{"formula": "Sc3InSe6", "sg": "C2/m", "xc": "r²SCAN+rVV10", "density [g/cc]": 4.63, "E_compound − E_competing phases [meV per atom]": 29, "atomisation energy per atom [eV atom⁻¹]": 4.77}
{"formula": "Pr3Lu3CrSbTe", "sg": "Pnnm", "xc": "r2SCAN", "cell volume per atom [Å³ per atom]": 30.2}
{"formula": "MgFeMoO4", "sg": "Imma", "xc": "r²SCAN+U", "net magnetization μ₀M with unconstrained spin directions [T]": 0.49, "net magnetic moment per magnetic atom with unconstrained spin directions [μB]": 1.65}
{"formula": "In2SiSe5", "sg": "Cmc2_1", "xc": "r²SCAN+rVV10", "density [g/cc]": 4.90, "E_compound − E_competing phases [meV per atom]": 23, "atomisation energy per atom [eV atom⁻¹]": 3.54}
{"formula": "CdNiO2", "sg": "R-3m", "xc": "r²SCAN+U", "maximum on-site magnetic moment [μB]": 1.70, "saturation magnetization [T]": 0.00, "min(E_non-FM) − E_FM [meV per magnetic atom]": -5.3}
{"formula": "Na3CaY3Te7", "sg": "R3m", "xc": "r²SCAN+rVV10", "B_0 [GPa]": 34}
{"formula": "TmY3Se3S3", "sg": "I2_13", "xc": "r2SCAN", "ΔH_f [eV atom⁻¹]": -2.28}
{"formula": "CaCr2S4", "sg": "Pnma", "case": "(301) face", "xc": "r2SCAN", "remark": "may be polar", "surface formation energy [J m-2]": 0.93}
{"formula": "Ba5C2F2", "sg": "P21/m", "xc": "r2SCAN", "remark": "the magnetic order is undecided", "total magnetic moment per atom [μB per atom]": 0.07}
{"formula": "NiIn2O5", "sg": "P21/c", "xc": "r²SCAN+U", "density [g/cc]": 6.62, "E_compound − E_competing phases [meV per atom]": 231}
{"formula": "La2FeS4", "sg": "P2_1/m", "experiment": "La2FeS4 (monoclinic superstructure): density = 4.98 g/cm³ (X-ray density, X-ray diffraction)", "xc": "HSE06+D3", "calculated minimum direct energy gap [eV]": 1.31, "density [g/cc]": 4.91}
{"formula": "Sr4FeCu2ZnGe4", "sg": "P3m1", "case": "double counting: fixed, kelvin: 600", "xc": "r²SCAN+DMFT at 600 K with a fixed double counting", "magnetic-ion share of the DMFT DOS at the gap edge where that share is smaller (0 if gapless or if a wide band sets the gap) [%]": 0.00}